Simulation summary

At the LAK on r2SCAN geometries level, a Ga atom (neighbours O at 1.82, 1.82, 1.87 and 1.89 Å; nearest metal Ga at 2.93 Å; 2.61 Å from the defect) at interstitial H (charge +1; as a hydroxyl; nearest metals Ga at 2.4 Å, Zn at 2.6 Å, Ga at 2.6 Å, Ga at 3.1 Å and Zn at 3.1 Å) in InGaZnO4 with an amorphous structure (remark: such values missed their lab check; a learned potential made the glass) shows a quadrupole interaction constant C_Q of the ⁷¹Ga nucleus of -23.1 MHz and an EFG asymmetry parameter η of 0.67.